Simulation summary

A neutral Ru vacancy (next to 1 Co, 5 Ru, 4 Ta and 4 Ti) in Ti3TaRu3Co [P4mm] (32-atom cell, from the pure elements) was studied in DFT (r2SCAN), where its defect formation enthalpy ΔHf equals 2.81 eV.